Calculated properties

[DFT (r2SCAN)] tetragonal Rh₃CdIn₂ (P4/mmm, #123): theoretical band gap = 0.00 eV